Simulation summary

When a neutral Ir vacancy (5-fold site) in ThIr2Ge2 in P4/nmm (40-atom cell) is calculated with vdW-DF2, the density of states within about 0.4 eV of the Fermi level is 0.526 states/eV per atom.
We ran PBEsol on V$_{6}$CrGa in #200 and found that its density of states within about 0.4 eV of the Fermi level is 1.040 states/eV per atom.
When Li substituting for Cu in RuCu3Al8 in Pm-3m (1 in 6) is calculated with BEEF-vdW, the density of states within about 0.4 eV of the Fermi level is 0.428 states/eV per atom.
We ran r2SCAN on a neutral tin-on-rhodium antisite defect (SnRh) in La$_{3}$Rh$_{2}$PtSn$_{3}$ in #157 (27-atom simulation cell) and found that its density of states within about 0.4 eV of the Fermi level is 0.349 states/eV per atom.
We ran LDA on Pd7Cu3 in C2/m and found that its density of states within about 0.4 eV of the Fermi level is 1.054 states/eV per atom.
When VRh$_{3}$ in #194 is calculated with HSE06, the density of states within about 0.4 eV of the Fermi level is 0.508 states/eV per atom.
We ran OFR2 on a cobalt-for-magnesium substitution (CoMg) in AlB2-type MgB$_{2}$ (site fraction 1/8) and found that its density of states within about 0.4 eV of the Fermi level is 0.231 states/eV per atom.
We ran HSE06+D3(BJ) on a neutral copper vacancy defect (VCu) in LaCu$_{2}$Sb$_{2}$S$_{2}$O$_{4}$ in #139 (44-atom simulation cell) and found that its density of states within about 0.4 eV of the Fermi level is 0.229 states/eV per atom.
We ran PBEsol on a tin-for-indium substitution (SnIn) in MgHf$_{4}$InC$_{2}$ in #187 (site fraction 1/4) and found that its density of states within about 0.4 eV of the Fermi level is 0.467 states/eV per atom.
When a lead-for-indium substitution (PbIn) in PdNiIn$_{4}$ in #69 (site fraction 1/16) is calculated with PBEsol, the density of states within about 0.4 eV of the Fermi level is 0.475 states/eV per atom.
When P substituting for B in Pd7B3 in P63mc (1 in 12) is calculated with r2SCAN+D3(BJ)-ATM, the density of states within about 0.4 eV of the Fermi level is 0.322 states/eV per atom.
We ran PBEsol on V$_{2}$Pd$_{9}$Bi in #123 and found that its density of states within about 0.4 eV of the Fermi level is 0.910 states/eV per atom, its spin polarisation near the Fermi level is 53.92 % and its largest spin moment on one atom is 1.232 μB.